DFT results

PBE predicts that SmZrF7 (space group P21) (remark: 4f moments left out) has a net moment of 0.00 μB/atom.

r2SCAN+rVV10 gives Cu2CsIBr2 (space group Cmcm, orthorhombic) an energy of formation of -0.88 eV/atom.